Calculated properties

With DFT (PBE), we obtain for Cd4 Mg1 O6 Zn1 (P3m1, no. 156) an E_f of -1.30 eV atom⁻¹.
Calculations on Ba3HfO5 (I4/mcm) with SevenNet-0 (machine-learned potential) yield an E_f of -2.92 eV atom⁻¹.
With DFT (PBE), we obtain for Pt3 S2 Se4 (Cm, no. 8) (remark: doubtful: it includes the strain energy of another functional's geometry) an E_f of -0.31 eV atom⁻¹.
With PET-MAD-S 1.6 (machine-learned potential), we obtain for NaMg4LaBi4 (P2/m) an E_f of -0.63 eV atom⁻¹.